DFT results

Calculations on the Σ3 (111)[1-10] symmetric tilt CSL boundary in CsCl-type RuAl with Ru substituted by Zn (one solute atom per 0.62 nm²) with RPBE (remark: not checked against measurements; a lower, rearranged form isn't counted; the fracture surfaces are metastable) yield a ΔW$_{sep}$ per solute atom (Rice-Wang), solute at the most stable site of either fracture surface, negative for embrittlement of -1.77 eV. With DFT (PBEsol), we obtain for Ca at the Σ5 (310)[001] symmetric tilt grain boundary in fcc Cu (one solute atom per 0.81 nm²) (remark: only its sign in r2SCAN was checked against measurements) a ΔW$_{sep}$ per solute atom (Rice-Wang), solute at the most stable site of either fracture surface, negative for embrittlement of -0.97 eV. Calculations on Au(C) Σ11 (113)/[1-10] symmetric tilt grain boundary, fcc Au host with C at the boundary (one solute atom per 0.71 nm²) with DFT (PBEsol) (remark: only its sign in r2SCAN was checked against measurements) yield a ΔW$_{sep}$ per solute atom (Rice-Wang), solute at the most stable site of either fracture surface, negative for embrittlement of -0.50 eV. Calculations on Ta impurity at the coincidence-matched Mo(110)/bilayer-graphene heterointerface (one solute atom per 1.12 nm², matched at 16:22 surface cells, rotated by 6.2°, graphene strained by -0.1% and -2.6%) with RPBE+D4 (remark: the same calculation in r2SCAN missed its lab check; an idealized interface, with no sites tried inside the graphene; its dispersion energy is unsure; its electronic state is unsure) yield a Rice-Wang strengthening energy η per solute atom (η < 0 for embrittlement, solute on the graphene side after separation) of 7.15 eV. Calculations on Sn solute atom in the Σ9 (221)/[1-10] symmetric tilt GB of face-centred cubic Rh (one solute atom per 0.87 nm²) with RPBE (remark: only its sign in r2SCAN was checked against measurements) yield a Rice-Wang embrittlement energy per solute atom, signed negative for embrittlers and positive for cohesion enhancers, solute not redistributed after cleavage of -0.79 eV. With DFT (PBEsol), we obtain for Sn_Al at the Σ5 (310)[001] STGB of CsCl-type RhAl (one solute atom per 0.84 nm²) (remark: not checked against measurements) a Rice-Wang embrittlement energy per solute atom, signed negative for embrittlers and positive for cohesion enhancers, solute not redistributed after cleavage of -0.06 eV. Calculations on Mn on the Si site at the (103)[010] symmetric tilt grain boundary in C11b MoSi$_2$ (one solute atom per 0.99 nm²) with RPBE (remark: not checked against measurements) yield a ΔW$_{sep}$ per solute atom (Rice-Wang), solute at the most stable site of either fracture surface, negative for embrittlement of 0.58 eV. With RPBE, we obtain for Ru-for-Ni substitution at the (111) twin interface in MnP-type NiSi (one solute atom per 1.14 nm²) (remark: not checked against measurements; the cut leaves faces that lie above the crystal's plain ones) a Rice-Wang embrittlement energy per solute atom, signed negative for embrittlers and positive for cohesion enhancers, solute not redistributed after cleavage of 0.87 eV.